Calculated properties

ordered Hf0.5Zr0.5N(11-20) (P-6m2), slab thickness = 7.9 Å by optB88-vdW (remark: doubtful: it includes the strain energy of another functional's geometry) => surface formation energy 2.80 J m-2
ordered Ga0.4Al0.6Sb(100) (C2), slab thickness = 19.4 Å by PBEsol => surface formation energy 0.83 J m-2
TiMo(100) (Cmmm), slab thickness = 6.3 Å by PBE => surface formation energy 2.50 J m-2
ordered W0.75Mo0.25Si2(010) (Immm), slab thickness = 3.9 Å by PBE => surface formation energy 2.35 J m-2
AlTaO4 (aluminum tantalate) (C2/m), (110)-oriented surface, slab thickness = 10.9 Å by LAK (remark: doubtful: it includes the strain energy of another functional's geometry) => surface formation energy 1.10 J m-2
MgSiO3 (C2/m), (001) surface, 5.6 Å film by SevenNet-0+D3(BJ) (machine-learned potential) => surface formation energy 1.49 J m-2
BaGe5(110) (Imma), slab thickness = 4.2 Å by SevenNet-0 (machine-learned potential) => surface formation energy 0.25 J m-2
Mg5ZnO6(100) (C2/m), slab thickness = 6.4 Å by PBE => surface formation energy 0.88 J m-2
BaSrZr2O6(100) (I-42m), slab thickness = 5.8 Å by rigid-ion Morse (force field) => surface formation energy 1.78 J m-2
corundum-type In2O3 (R-3c), (0001) surface, 9.8 Å film by MACE-MPA-0 (machine-learned potential) => surface formation energy 1.13 J m-2
ordered Hf0.5Zr0.5(11-20) (P-6m2), slab thickness = 9.5 Å by PET-OMat-S (machine-learned potential) => surface formation energy 1.75 J m-2
WMo (Cmmm), (100) surface, 11.0 Å film by PBEsol => surface formation energy 3.94 J m-2
wurtzite zinc selenide(10-10), slab thickness = 6.9 Å by PBEsol => surface formation energy 0.36 J m-2 [experiment: ZnSe (F-43m): surface energy 0.6 J/m² ((110) face, fracture energy, fracture experiments)]
LiBiSeTe(100) (Pmn2_1), slab thickness = 8.9 Å by r²SCAN (remark: doubtful: it includes the strain energy of another functional's geometry) => surface formation energy 0.15 J m-2
rock-salt niobium monocarbide(001) (Fm-3m), slab thickness = 8.9 Å by PET-OMAD-S (machine-learned potential) => surface formation energy 1.44 J m-2 [experiment: NbC (Fm-3m): mean surface energy 2.35 J/m²]
ZrS2 (zirconium disulfide) (P2_1/c), (001)-oriented surface, slab thickness = 12.4 Å by PBE (remark: doubtful: it includes the strain energy of another functional's geometry) => surface formation energy 0.81 J m-2
SrCu2Sb2 (P4/nmm), (100) surface, 4.5 Å film by PET-OMAD-S (machine-learned potential) => surface formation energy 0.60 J m-2
Fe2PtNi3(110) (P4/mmm), slab thickness = 5.4 Å by MACE-MPA-0 (machine-learned potential) => surface formation energy 2.18 J m-2
EuGaAl2As(11-20) (P3m1), slab thickness = 4.2 Å by PBEsol => surface formation energy 0.84 J m-2
CdO (Fm-3m), (001) surface, 12.0 Å film by SevenNet-0 (machine-learned potential) => surface formation energy 0.52 J m-2 [experiment: CdO (Fm-3m): mean surface energy 0.5 J/m² (rough surface enthalpy from heat of dissolution of powder, heat of solution calorimetry)]
rock-salt hafnium nitride(001), slab thickness = 9.1 Å by RPBE (remark: doubtful: it includes the strain energy of another functional's geometry) => surface formation energy 1.44 J m-2
CoAuSi2(100) (Pmn2_1), slab thickness = 5.3 Å by vdW-DF-cx (remark: doubtful: it includes the strain energy of another functional's geometry) => surface formation energy 1.78 J m-2
YVSi2(010) (Pmc2_1), slab thickness = 10.8 Å by PET-OMat-S (machine-learned potential) => surface formation energy 1.17 J m-2
In4GaAs2Bi3(100) (I-4m2), slab thickness = 4.6 Å by PBE => surface formation energy 0.24 J m-2
GeSiC(010) (Imm2), slab thickness = 3.4 Å by PBEsol => surface formation energy 0.96 J m-2
LiIn(110) (Pm-3m), slab thickness = 4.7 Å by optB86b-vdW (remark: doubtful: it includes the strain energy of another functional's geometry) => surface formation energy 0.56 J m-2
ZrTi2N3(110) (I4/mmm), slab thickness = 4.4 Å by PBE (remark: doubtful: it includes the strain energy of another functional's geometry) => surface formation energy 1.34 J m-2
ordered Mg0.5Zn0.5O(10-10) (R-3m), slab thickness = 5.3 Å by PBEsol (remark: doubtful: it includes the strain energy of another functional's geometry) => surface formation energy 1.71 J m-2
ThCr2Si2-type BaRu2As2(101), slab thickness = 4.0 Å by PBE => surface formation energy 1.17 J m-2
CaTa2O6 (calcium metatantalate) (P4_2/mnm), (100)-oriented surface, slab thickness = 4.9 Å by PBE => surface formation energy 0.73 J m-2
CaFe2PAs(100) (I4mm), slab thickness = 7.7 Å by LDA (remark: doubtful) => surface formation energy 2.06 J m-2
ordered InAs0.4Sb0.6(100) (I-4m2), slab thickness = 6.9 Å by LDA (remark: doubtful: it includes the strain energy of another functional's geometry) => surface formation energy 0.57 J m-2